Simulation summary

PbZnSbF in P4/nmm was studied in HSE06 (remark: doubtful: it includes the strain energy of another functional's geometry), where its ΔH$_{f}$ equals -0.9 eV per atom.
In the lab, CrB2 (P6/mmm) shows a formation enthalpy of -31 kcal/mol (C32, hexagonal). Within PBEsol, AlB2-type chromium diboride is found to have a ΔH$_{f}$ of -0.4 eV per atom.
IrCo$_{2}$Ni$_{2}$ in P4/n (SL with (m, n) = (2, 2)) was studied in r²SCAN (remark: doubtful: it includes the strain energy of another functional's geometry), where its ΔH$_{f}$ equals 0.0 eV per atom.
Within PBEsol, Ti2AgAu in P2/m (2 + 2 superlattice) is found to have a ΔH$_{f}$ of -0.2 eV per atom.
Within LDA, ZnCdSb2P2 in Pm (2 + 2 superlattice) is found to have a ΔH$_{f}$ of 0.2 eV per atom.
Within HSE06, Y$_{2}$Ir$_{3}$Ga in R$\bar{3}$m (remark: doubtful: it includes the strain energy of another functional's geometry) is found to have a ΔH$_{f}$ of -0.9 eV per atom.
CoPdB$_{2}$ in Pmc2$_{1}$ (SL with (m, n) = (1, 1)) was studied in r²SCAN, where its ΔH$_{f}$ equals 0.0 eV per atom.
zircon-type gadolinium orthovanadate was studied in PBEsol, where its ΔH$_{f}$ equals -3.1 eV per atom.
Within WC, chalcopyrite silver aluminum disulfide (remark: doubtful: it includes the strain energy of another functional's geometry) is found to have a ΔH$_{f}$ of -0.8 eV per atom.
CoGaGe in Pnma was studied in PBEsol, where its ΔH$_{f}$ equals -0.2 eV per atom.
Within PET-MAD-S 1.6 (machine-learned potential), SrCaPt4Sb4 in P4mm (1 + 1 superlattice) is found to have a ΔH$_{f}$ of -0.8 eV per atom.
Within PBEsol, CsTlPdSe$_{2}$ in Imm2 is found to have a ΔH$_{f}$ of -0.6 eV per atom.